When AuAlSe2 (space group I-42d) is calculated with PET-OMAD-S (machine-learned potential), the volume per atom is 23.9 A^3/atom.
When W7Ni6 (space group R-3m) is calculated with PET-OMat-S (machine-learned potential), the volume per atom is 13.4 A^3/atom.